Calculated properties

Q: What does r2SCAN give for Co3Si in Pm-3m, no. 221 (spins alternating (111) planes)?
A: The average volume per atom is 11 Å^3/atom.

Q: What does PBEsol give for Nb2Co2SiGe in P-4m2, no. 115 (+2.4% uniaxial strain along [001], other dimensions held) (remark: doubtful)?
A: The average electron effective mass is 0.21 mₑ.

Q: What does HSE06 give for MgBeCd4Se6 in P3m1, no. 156 (on the lattice of MgBeZn4Se6)?
A: The calculated smallest valence-to-conduction band gap at the same k-point is 2.207 eV.

Task: estimate the r2SCAN result for Ca2Ag3Ga in R-3m, no. 166.
Answer: average DOS within approximately ±0.2 eV of the Fermi level 0.533 states/eV per atom, polycrystalline shear modulus in the Voigt-Reuss-Hill approximation 24.30 GPa, Hill-averaged Young's modulus 64.36 GPa, C11 106.1 GPa, C12 46.95 GPa and C13 38.23 GPa